* coherent epitaxial Co film on Ni(111), coverage of 1 monolayer: r2SCAN+rVV10 WF 5.27 eV, minimum interatomic distance between the first monolayer and substrate Ni 2.42 Å, Bader charge q per atom, first atomic layer 0.04 e, absolute value of the Hirshfeld-projected spin moment per atom, top layer 1.88 μ_B, E_d − E_F of the surface layer -1.91 eV
* clean Ru(0001), tetrakis(dimethylamido)hafnium adsorbed on a full inhibitor layer of isopropanol (bound by iPrOH → C3H7O* + ½ H2; 3.8 per nm²), less one molecule per cell,, 10 Pa gas pressure, 1.57 nm² cell: transition-state theory on optB88-vdW//r2SCAN+rVV10 (remark: not checked against measurements; it binds more strongly between the inhibitors; rates may be too high at low temperature; the inhibitors move aside, over an unknown barrier; with estimated vibrations) base-10 logarithm of the equilibrium fractional coverage of the intact adsorbate at 250 °C, without reactions -14.2
* non-crystalline TiO2 with 4.1 surface OH groups per square nanometer, reaction O-H* + Hf(NMe2)4 → O-Hf(NMe2)3* + HNMe2 (Hf(NMe2)4 = tetrakis(dimethylamido)hafnium) at a full inhibitor layer of ethanol (bound by EtOH + OH* → C2H5O* + H2O; 4.1 per nm²), less one molecule per cell,, 10 Pa gas pressure, 1.46 nm² cell: transition-state theory on HSE06-D3(BJ)//r2SCAN+rVV10 (remark: not checked against measurements; one patch of a glass that a learned potential made; with estimated vibrations) base-10 logarithm of the per-site net rate in s⁻¹ at 150 °C, assuming no competing reactions -1.9, base-10 logarithm of the per-site net rate in s⁻¹ at 250 °C, assuming no competing reactions -1.8, base-10 logarithm of the per-site net rate in s⁻¹ at 350 °C, assuming no competing reactions -2.5
* Al-doped rutile TiO2 with 2 Al replacing Ti and 1 O vacancy per 8 formula units, pseudomorphic (101) film on MoO2, lowest-energy arrangement identified, space group P1, parent rutile axes, single-domain constant-strain response at 0 K: r2SCAN+rVV10 with PBEsol's Born charges and ε∞ (remark: this method missed its lab check; the cell is polar, so this may be a frozen ferroelectric's response; undoped rutile TiO2 comes out much too soft) average static permittivity ⟨ε_s⟩ 60.4, through-thickness static relative permittivity 66.8, static κ along the a axis 35.9, ε_b(0) 41.8, static k value in the c direction 103
* individual Ir atom on the (100) surface of Cu: r2SCAN+rVV10 closest Cu separation at the diffusion saddle point (lowest-barrier hop) 2.30 Å, vertical distance above the clean surface's outermost atom at the saddle of the minimum-barrier hop 1.67 Å, Bader charge at the saddle point of the lowest-barrier hop -0.41 e, size of the adatom's Hirshfeld spin moment at the activated state of the easiest hop 1.24 μ_B
* Tl3Lu5 (P6_3/mcm, #193), r²SCAN geometry: r2SCAN with spin–orbit coupling (ρ₀λ)_a, constant mean free path 37.1 ×10⁻¹⁶ Ω m², ρ₀λ product along c (constant mean free path approximation) 31.0 ×10⁻¹⁶ Ω m², ρ_0λ from the directionally averaged conductivity in the constant-mean-free-path approximation 34.8 ×10⁻¹⁶ Ω m²
* reaction MoH2(Cp)* → MoH(Cp)* + H* on Mo(111): r2SCAN+rVV10//rev-vdW-DF2 (remark: this method puts whole depositions too far uphill) energy of reaction with all species adsorbed separately -0.14 eV
* polar orthorhombic (Pca21) HfO2 with Y on 18.8% of the cation sites and compensating vacancies on 4.69% of the O sites, no applied stress, one SQS realization with cell contents Hf26Y6O61: r2SCAN+rVV10 (remark: the polar phase is strongly distorted) a-axis length 5.206 Å, b-axis lattice constant 5.096 Å, cell length c 5.120 Å
* gaseous InMe2I, name: iododimethylindium: ωB97M-V//ωB97X-D3(BJ) (remark: not checked against measurements; probably a little low, as the bonds to iodine come out too short) vertical detachment energy of the anion 1.83 eV
* isolated slab with 6 metal-atom layers built from bulk ferroelectric Pca21 ZrO2 in the (100) orientation, polar axis c, 1×2 cell, bare, doped with 1 Si for Zr per 51 Å² cell, dopants in the outermost cation layer: LDA on r2SCAN+rVV10 geometries (remark: not checked against measurements) Si incorporation energy with uptake of α-cristobalite SiO2 and release of monoclinic ZrO2 -0.423 eV per Si, change in the vacuum level difference across the slab relative to the undoped slab (surface closer to the dopants minus surface farther away) 0.80 eV
* a-InGaZnO4 (low density, 4.75 g/cc), O atom (of a hydroxyl; neighbours Zn at 2.02 Å (which has 4 O), In at 2.09 Å (5 O); H at 0.982 Å; 0.98 Å from the defect) at interstitial H (charge -1; as a hydroxyl; nearest metals Zn at 2.4 Å, In at 2.6 Å, In at 2.6 Å, In at 2.9 Å and Zn at 3.2 Å): HSE06 ΔSCF on r2SCAN geometries (remark: a learned potential made the glass; it may ionize in a larger cell; metals trap two of the electrons, and in HSE06 such forms are almost never as stable as charge +1; without the cell's charged background, about 0.2 eV higher per unit of positive charge) oxygen 1s core-level binding energy minus its mean value in the film without defects 1.05 eV
* MoB (I4_1/amd, #141), r²SCAN geometry: LAK Fermi velocity averaged over the Fermi surface 6.64 ×10⁵ m/s
* interstitial H near the interface of Si4O5N2 on Si(001), 0.4 Å into the Si from interface 2, bonded to 1 Si at charge +1, bonded to 1 Si at charge -1: r2SCAN meta-GGA (remark: one site in one model; the same calculation in HSE06 missed its lab check) effective correlation energy U for defect charge q = 0 0.30 eV
* clean Si(001)-(2×1) surface with rebonded SB step edges, reaction SiHCl3(g) → SiCl3* + H* (dissociative adsorption) at the two atoms of the upper terrace's last dimer (bare Si and bare Si), surface supercell of 4.73 nm²: transition-state theory on r2SCAN+rVV10 (remark: this method missed its lab check on barriers; the steps were kept buckled, though a level form with spins is lower in some methods) log10 r (r in s⁻¹ per free site), from the gas phase at 1 Torr and 400 °C 0.6, log10 r (r in s⁻¹ per free site), from the gas phase at 1 Torr and 600 °C 0.8, log10 r (r in s⁻¹ per free site), from the gas phase at 1 Torr and 800 °C 1.0, log10 r (r in s⁻¹ per free site), from the gas phase at 1 Torr and 1000 °C 1.1, log10 k_ads→TS (k in s⁻¹) at 400 °C 8.6, log10 k_ads→TS (k in s⁻¹) at 600 °C 9.4
* reaction dmap* + H2O* → Hdmap* + OH* on Ni(111), Hdmap: 1-dimethylamino-2-propanol, dmap: 1-dimethylamino-2-propoxide: r2SCAN+rVV10//rev-vdW-DF2 (remark: not checked against measurements) energy of reaction with all species adsorbed separately 0.50 eV
* amorphous In-Ga-Zn oxide (In:Ga:Zn = 4:2:3), Zn atom (neighbours O at 1.90, 2.00, 2.02 and 2.05 Å; nearest metal Zn at 2.91 Å; 2.43 Å from the defect) at interstitial H (charge +1; as a hydroxyl; nearest metals Zn at 2.3 Å, Zn at 2.4 Å, Zn at 2.8 Å, In at 2.9 Å and Zn at 2.9 Å): LAK on r2SCAN geometries (remark: such values missed their lab check; a learned potential made the glass) C_Q (e²qQ/h) of ⁶⁷Zn 21.2 MHz, asymmetry parameter η of the electric field gradient tensor 0.54
* AlH(CH3)I(ads) → Al(CH3)I(ads) + H(ads) on Al3Sc(111) with mixed Al/Sc termination: harmonic transition-state theory on r2SCAN+rVV10//rev-vdW-DF2 (remark: the same calculation in rev-vdW-DF2 missed its lab check on barriers) base-10 logarithm of the forward reaction rate constant in s⁻¹ at 200 °C 13.0, base-10 logarithm of the forward reaction rate constant in s⁻¹ at 300 °C 13.1, base-10 logarithm of the forward reaction rate constant in s⁻¹ at 400 °C 13.1, log10(k_rev/s⁻¹) at 300 °C, per site at unit coverages 9.8, base-10 logarithm of the reactive sticking coefficient at 300 °C 0.0
* In(EtCp) adsorbed on α-cristobalite SiO2(101) with 4.9 single silanols per nm², coverage 0.61 per nm², intact: HSE06-D3//r2SCAN+rVV10 (remark: the same calculation in r2SCAN+rVV10 missed its lab check) adsorption energy, negative when adsorption is favourable -0.80 eV
* pristine TiN(100), C atom (bonded to 2 H and 2 C; one of 2 alike) of intact adsorbed (benzene)(1,3-cyclohexadiene)ruthenium, adsorbed at a surface density of 0.86 × 10¹⁴ per cm²: RPBE ΔSCF on r2SCAN+rVV10 geometries (remark: its lab check passed, but had no case like this; partly dissociated, with a bond stretched by over 18%; the hole is probably overscreened in this small cell; a charge-transfer final state, so the main line may lie higher) C 1s binding energy (referenced to the Fermi level, calibrated to one measured line) 285.67 eV
* ZrO2 (Pca21), Pt on Zr's site: r2SCAN meta-GGA (remark: the spin is unsure) local magnetic moment on the Pt atom in charge state +2, within its PAW sphere 0.61 μ_B, local magnetic moment on the Pt atom in charge state +1, within its PAW sphere 0.34 μ_B, local magnetic moment on the Pt atom in charge state -1, within its PAW sphere 0.62 μ_B
* clean W(110), ordered monolayer of the phosphonic acid C12H11O3P (R-PO(OH)2 → RPO3H* + ½ H2, R = biphenyl-4-yl): rev-vdW-DF2 (remark: this kind of calculation missed its lab check) grafting density σ with minimum energy per molecule (σ = 3.54, 4.04 or 4.72) 4.72 molecules/nm²
* amorphous-phase Si2N2O, reaction Si-N + NH3 → Si-NH2 + H-N of one molecule with one Si-N bond, bond selected as typical, Si–N distance 1.75 Å, first shell of 4 N for the attacked Si and 3 Si for the leaving N, Si–N–Si angles involving the bond 90°, 151°: transition-state theory on r2SCAN+rVV10 (remark: not checked against measurements; a learned potential made the glass; other bonds change too; the highest of 2 saddles; includes the molecule's move from another atom, where it may react more easily; leaves out any barrier to the bond's final parting; no tunnelling or back reaction) log₁₀(k_0/s⁻¹) at 25 °C, with the zero-point term absorbed into the prefactor k_0 15.5, intrinsic rate constant at 400 °C with the molecule in place at the bond (log10 of the value in s⁻¹) -4.3, log₁₀(k_0/s⁻¹) at 400 °C, with the zero-point term absorbed into the prefactor k_0 14.1, intrinsic rate constant at 900 °C with the molecule in place at the bond (log10 of the value in s⁻¹) 3.2, log₁₀(k_0/s⁻¹) at 900 °C, with the zero-point term absorbed into the prefactor k_0 13.7
* surface-hydroxylated m-HfO2(-111) (2.3 OH_t and 2.3 OH_br per nm²), surface Hf atom (bonded to 6 O, and to O of the adsorbate; 1.8 Å below the adsorbate-free surface's top heavy atom; one of 2 alike) beside reacted CF3COOH (split into C2F3O2 (on Hf) and H (on O)), adsorbed at a surface density of 0.76 × 10¹⁴ per cm²: r2SCAN ΔSCF on r2SCAN+rVV10 geometries (remark: its lab check passed, but had no case like this; other products may be lower; less sure for a transition metal in a compound) hafnium 4f7/2 core-electron binding energy shift (ΔCEBE) from the same level in the substrate 0.16 eV, initial-state component of the Hf 4f7/2 binding energy shift with respect to the substrate line 0.08 eV, final-state (screening) contribution to the Hf 4f7/2 binding energy shift from the substrate line 0.08 eV
* AlTi2N (P6_3/mmc, #194), Co(N) defect: optB86b-vdW on r2SCAN geometries (remark: not checked against measurements) Co impurity formation energy, referenced to bulk Co and N2 6.99 eV